First-principles data

When an O atom (bonded to 4 Zn at 1.91 to 2.01 Å) in a-InGaZnO (In:Ga:Zn = 1:1:2) (sample 1, generated by quenching, no defect introduced) is calculated with DFT (r2SCAN) (remark: such values missed their lab check; a learned potential made the glass; the sign means little, as η is near 1), the quadrupole coupling C_Q of ¹⁷O is 0.62 MHz and the field-gradient asymmetry η is 0.96.